Computed values

Calculations on Nb$_2$TiSi$_2$ in P4/mbm, No. 127 with r2SCAN yield a resistivity from phonons at 300 K (in the basal plane) of 34.06 μΩ cm, a resistivity from phonons at 300 K (along c) of 20.55 μΩ cm, an electron-phonon coupling constant λ of 0.156 and an electrons' mean free path at 300 K of 12.47 nm.
With r2SCAN, we obtain for PdAg$_2$Mg$_6$ in P-3m1, No. 164 a resistivity from phonons at 300 K (in the basal plane) of 5.026 μΩ cm, a resistivity from phonons at 300 K (along c) of 6.080 μΩ cm, an electron-phonon coupling constant λ of 0.247 and an electrons' mean free path at 300 K of 20.79 nm.